Calculations on tetragonal CdMg₂As₂ (space group P4̄m2) (nonmagnetic calculation) with r2SCAN yield a volume of 24.4 Å³/atom.
With HSE06, we obtain for orthorhombic TiTl₂O₅ (space group Pnma) a calculated direct band gap of 1.92 eV, a calculated band gap including spin-orbit coupling of 1.91 eV, a density ρ of 8.77 g/cc and an energy relative to competing phases of -1 meV atom⁻¹.
Calculations on monoclinic Ga₂Cu₂Te₃Se (space group C2) with r²SCAN+rVV10 yield a volume of 25.5 Å³/atom.
Calculations on monoclinic Mo₈TiAl₇O₂₄ (space group Pm) with r²SCAN+U yield an incompressibility of 124 GPa.